crystal  space group  system  functional  harmonic wavenumber (64-site cell, one k-point) [cm-1]
diamond cubic Si  Fd-3m  N on Si's site, charge 0, C3v symmetry, local vibrational mode: the only one, 2-fold degenerate  RPBE at r2SCAN's lattice  626